Calculated properties

When the gas-phase dissociation NEtMe⁺ (rearranged) → C2H5 + NMe⁺ (rearranged) (parent molecule: ethylmethylaminyl radical) is calculated with ωB97M-V//ωB97X-D3(BJ) (remark: not checked against measurements), the energy change on dissociation at 0 K is 5.47 eV.
We ran r2SCAN on an Ag interstitial (Ag_{i}) in 4H-SiC (P63mc) (total magnetic moment 0 μB for q = +1 and 1 μB for q = 0) (remark: one charge is never the lowest (negative U); one vibration describes it poorly; from an extrapolated curve; such barriers missed their lab check, and real ones can be far lower) and found that its classical e⁻ capture barrier (CCD curve crossing, q_initial = +1) is 0.23 eV, its Marcus electron-capture barrier, q = +1 is 0.03 eV and its hole capture barrier from Marcus theory (initial charge state 0) is 0.17 eV.
When the reaction RuCp2(g) → Ru(s) + 5 C2H2(g) is calculated with optB88-vdW//rev-vdW-DF2 (remark: this method missed its lab check, putting depositions too far uphill), the reaction energy without zero-point or thermal corrections is 10.17 eV, the free energy of reaction, ΔGr, at 200 °C and a partial pressure of 1 bar for each gas is 6.35 eV, the free energy of reaction, ΔGr, at 300 °C and a partial pressure of 1 bar for each gas is 5.64 eV and the free energy of reaction, ΔGr, at 400 °C and a partial pressure of 1 bar for each gas is 4.92 eV.
When an AbA BcB-stacked WSe2 bilayer at 0° twist (stacking order: bottom → top, anions: uppercase, applied field: D/ε0 out of plane, positive direction: up, geometry: fixed) is calculated with rev-vdW-DF2 (remark: not checked against measurements), the area-normalized OOP electronic polarizability over ε_0 (slope of the potential step ΔV vs. applied field) is 11.33 Å.
When the reaction Si(CH3)(OC(CH3)(CHC(CH3)(O)))* → acac* + SiCH3* on Ir(111) (acac: acetylacetonate) is calculated with r²SCAN+rVV10//rev-vdW-DF2 (remark: not checked against measurements), the reaction energy for separately adsorbed reactants and products is 0.18 eV.
When the reaction [C4H9O3P]H* + Hf(NMe2)4 → [C4H9O3P]Hf(NMe2)3* + HNMe2 (Hf(NMe2)4 = tetrakis(dimethylamido)hafnium) at a full inhibitor layer of butylphosphonic acid (bound by BuPO3H2 + H* → PC4H10O3* + H2; 5.1 per nm²) on H-capped silicon (100)-(2×1) surface, one H on each atom of the dimers (1.18 nm² surface unit cell, gas-phase pressure of 10 Pa) is calculated with transition-state theory on optB88-vdW//r²SCAN+rVV10 (remark: not checked against measurements; from a constrained structure, not a true saddle; with estimated vibrations), the Arrhenius activation energy at 250 °C, relative to the adsorbed state is 4.53 eV, the log10 of the surface reaction rate constant relative to the adsorbed state, k in s⁻¹, T = 250 °C is -33.8 and the log10 of the fraction of impinging molecules that react at 250 °C is -43.4.
We ran ωB97M-V//ωB97X-D3(BJ) on the gas-phase oxidative addition MoCp2 + CH3OH → MoH(CH3O)Cp2 and found that its Eckart κ(T) at T = 100 °C for the highest TS of the reaction on the singlet surface is 3.8, its Eckart κ(T) at T = 200 °C for the highest TS of the reaction on the singlet surface is 2.2, its Eckart κ(T) at T = 300 °C for the highest TS of the reaction on the singlet surface is 1.7 and its Eckart κ(T) at T = 400 °C for the highest TS of the reaction on the singlet surface is 1.4.
When platinum cluster containing 2 atoms, supported on molybdenum(110) (non-reacted adsorption configuration) is calculated with PBEsol (remark: the same calculation in r2SCAN+rVV10 missed its lab check), the energy of the heaped or upright form less the flat-lying form is 3.71 eV.